Ti3Ni4Sb4 (I-42m)
functional: r2SCAN
C11: 216 GPa
C12: 83.4 GPa
C13: 80.7 GPa
C33: 209 GPa
C44: 69.4 GPa
C66: 74.0 GPa

La2ZrPd9 (P4/mmm)
functional: r2SCAN
C11: 205 GPa
C12: 101 GPa
C13: 100 GPa
C33: 201 GPa
C44: 59.3 GPa
C66: 64.8 GPa

CuGaI4 (I-4)
functional: r2SCAN+rVV10
C16: -0.3 GPa

NaMnSi2O6 (C2/c)
functional: r2SCAN+U
C46: 0.5 GPa

Pr3InO (Pm-3m)
functional: r2SCAN
C11: 144 GPa
C12: 43.6 GPa
C44: 41.8 GPa

RbNaPuCl6 (P-31c)
functional: r2SCAN+rVV10
C11: 23.2 GPa
C12: 14.4 GPa
C13: 10.1 GPa
C33: 10.6 GPa
C44: 8.0 GPa
C15: 3.8 GPa

LaCrOSe2 (C2/m)
functional: r2SCAN
C44: 56.3 GPa
C55: 41.8 GPa
C66: 60.8 GPa
C15: -2.0 GPa
C25: -7.3 GPa
C35: 1.5 GPa

V2P (divanadium phosphide) (Pnma)
functional: r2SCAN
C11: 346 GPa
C12: 174 GPa
C13: 143 GPa
C22: 315 GPa
C23: 141 GPa
C33: 396 GPa

LaZr2 (Cmcm)
functional: r2SCAN
C11: 116 GPa
C12: 25.6 GPa
C13: 32.7 GPa
C22: 84.7 GPa
C23: 38.7 GPa
C33: 128 GPa

Au2SCl2 (P-1)
functional: r2SCAN+rVV10
C45: -2.8 GPa
C46: 0.4 GPa
C56: -4.5 GPa

SrZnO2 (R-3m)
functional: r2SCAN
C11: 85.3 GPa
C12: 35.2 GPa
C13: 51.3 GPa
C33: 194 GPa
C44: 3.2 GPa
C14: -2.8 GPa

NaFeCl4 (P212121)
functional: r2SCAN+U+rVV10
C44: 6.8 GPa
C55: 7.9 GPa
C66: 8.0 GPa

IrSb3S6 (P21/m)
functional: r2SCAN+rVV10
C44: 27.6 GPa
C55: 15.4 GPa
C66: 21.9 GPa
C15: 0.0 GPa
C25: 0.6 GPa
C35: 3.7 GPa

Yb2In (Pnma)
functional: r2SCAN
C44: 28.1 GPa
C55: 15.5 GPa
C66: 21.4 GPa

Ca2Ir2ZnIn3 (Cm)
functional: r2SCAN
C44: 57.9 GPa
C55: 33.8 GPa
C66: 30.5 GPa
C15: -3.6 GPa
C25: -2.0 GPa
C35: -7.1 GPa

CaAs2 (P21/m)
functional: r2SCAN
C44: 38.8 GPa
C55: 23.7 GPa
C66: 41.1 GPa
C15: -7.5 GPa
C25: 4.3 GPa
C35: -5.1 GPa